crystal; space group; system; theory; remark; net μ_spin per cell [μB]; maximum site-projected spin moment [μB]
Ca2CrTaO6 (calcium chromium tantalum oxide); No. 12; Ni-for-Cr substitution (Ni_Cr), 1 in 4; N12; not the ground state; 9.999; 2.502
tiemannite (HgSe); -; Co-for-Hg substitution (Co_Hg), 12.5% Co; DFT-r2SCAN; -; 2.969; 2.457
TlYSeTe; No. 160; Zr-for-Y substitution (Zr_Y), 1 in 7; MS0; -; 1; 0.547
spinel Ga2ZnO4; -; Ti-for-Zn substitution (Ti_Zn), 25% Ti; r2SCAN+D3(BJ); doubtful: the moment doesn't fit the electron count, so bands are partly filled on this k-mesh; 1.708; 1.242
NaTi2Cl6 (sodium titanium chloride); No. 162; neutral Ti monovacancy (V_Ti), 27-atom cell; DFT-PBEsol; doubtful: it relaxed to a cell whose proportions differ from the given one's by over 8%; 4.999; 1.018
MgB2S4; No. 87; neutral Mg monovacancy (V_Mg), 56-atom cell; r2SCAN+D3(BJ)-ATM; doubtful; 0.500; 0.056
AgAlTe2 (silver aluminum telluride); No. 122; Ni-for-Ag substitution (Ni_Ag), 1 in 8; DFT-r2SCAN; -; 1; 0.866
MgCr5Se8 (magnesium chromium selenide); No. 119; Cl-for-Se substitution (Cl_Se) (next to 4 Cr), 1 in 16; DFT-HSE06; -; 33; 4.011
Mg2Cd2ZnTe5 (magnesium cadmium zinc telluride); No. 8; Sb-for-Te substitution (Sb_Te) (site 1 of 5), 1 in 15; DFT-r2SCAN; doubtful: the moment doesn't fit the electron count, so bands are partly filled on this k-mesh; 0.557; 0.163
Al4P2AsSb; No. 38; neutral As monovacancy (V_As), 32-atom cell; r2SCAN+D3(BJ); -; 1; 0.058
CdFe2O4 (cadmium iron oxide); No. 141; neutral Cd monovacancy (V_Cd), 28-atom cell; DFT-r2SCAN; -; 0.018; 3.872
CdBr2; -; Tl substituting for Cd in a sheet, 1 in 12; DFT-r2SCAN; -; 1; 0.302